At the r²SCAN+U level, Fe2W2MoO12 (space group P21/c) shows an interstitial lithium storage capacity of 35 mAh/g.

At the r²SCAN+U level, BeV₂O₆ (space group P1̄, #2) (element: Li) shows an interstitial lithium storage capacity of 125 mAh/g.

According to r²SCAN+U, GeV₂MoO₁₀ (space group P1̄, #2) has an interstitial lithium storage capacity of 61 mAh/g.

According to r²SCAN+U, Fe₄As₂O₉ (space group P321, #150) (element: Li) has an interstitial lithium storage capacity of 51 mAh/g.